r2SCAN+rVV10 gives the reaction Al-O + HCl → Al-Cl + H-O of one molecule with one Al-O bond in LaAlO3 glass (at one 1.74 Å bond picked for a low transition state and for a low product, with the attacked Al bonded to 4 O, and the leaving O to 2 Al and 1 La at angles of 121° and 143° to the bond) (remark: this method missed its lab check on reaction energies; a learned potential made the glass; other bonds change too; the search is unsure in glasses with a metal; the molecule splits at another bond first; the attacked bond doesn't fully break) a reaction free energy (25 °C, 1 bar of each gas) of -0.98 eV, a reaction free energy (400 °C, 1 bar of each gas) of -0.37 eV and a reaction free energy (900 °C, 1 bar of each gas) of 0.41 eV.